* V4Ni4SnSi3 [P-43m]: DFT (PBE) density 6.108 g/cm³, mean distance to the nearest neighbour 2.375 Å, lattice constant a 5.587 Å, mean distance from the Ni site to its 8 nearest neighbours 2.422 Å
* NiCu2 [Fm-3m]: DFT (PBE) density 7.486 g/cm³, mean distance to the nearest neighbour 2.374 Å, lattice constant a 5.483 Å, mean distance from the Cu site to its 4 nearest neighbours 2.374 Å
* CaBGeP [P4/nmm]: DFT (PBEsol) density 3.615 g/cm³, mean distance to the nearest neighbour 2.229 Å, lattice constant a 3.984 Å, lattice constant c 8.942 Å, mean distance from the P site to its first shell of neighbours 1.889 Å
* ordered PdGe$_{0.5}$Si$_{0.5}$ [P2$_{1}$, #4]: DFT (PBEsol) density 8.726 g/cm³, mean distance to the nearest neighbour 2.477 Å, lattice constant a 4.948 Å, lattice constant b 4.701 Å, lattice constant c 5.163 Å, β of the conventional cell 96.44 °